First-principles data

Task: estimate the r²SCAN result for SrSO3 in P21/m.
Answer: E_f -2.41 eV per atom
In experiments on SrSO3 (phase not stated), the formation enthalpy is -1177 kJ/mol (298 K).

Q: What does HSE03 give for Co substituting for Ni (Co_Ni) in NiRhSi2 in P4mm (1 in 8)?
A: The mean density of states in a window of roughly ±0.4 eV centred on EF is 0.322 states/eV per atom.